When monoclinic ScAg3As2O8 (C2/m) is calculated with r²SCAN, the average ε∞ is 4.080 and the directionally averaged long-wavelength refractive index is 2.020.

When tetragonal Ti3Ru2Ir (P4/mmm) is calculated with r2SCAN+SOC, the density of states N(E) averaged over approximately EF ± 0.2 eV is 0.557 states/eV per atom.

When SrMg2Zr2O7 (Imm2) (on the lattice of SrMg2Ti2O7) is calculated with r²SCAN, the static dielectric constant ε0 is 84.3.

When monoclinic Al5N2PAs2 (Cm) is calculated with PET-OMat-S (machine-learned potential), the min. optical phonon freq. at Γ (imag. as negative) is 81.00 cm^-1.

When cubic ZrFeRhGa (F-43m) (+1.5% biaxial strain in the (001) plane) is calculated with LDA (VWN), the density of states N(E) averaged over approximately EF ± 0.2 eV is 0.204 states/eV per atom and the average Fermi velocity is 2.740 10⁵ m/s.

We ran r²SCAN on full-Heusler TaFe2Al (Fm-3m) and found that its volume per atom is 12.6 Å³/atom.

When trigonal CdZn2Se3 (P3m1) (at 3 GPa) is calculated with PET-OMAD-S (machine-learned potential), the min. optical phonon freq. at Γ (imag. as negative) is 32.97 cm^-1.

When orthorhombic CaPdAg (Imma) is calculated with r2SCAN+rVV10+SOC, the volume per atom is 19.8 Å³/atom.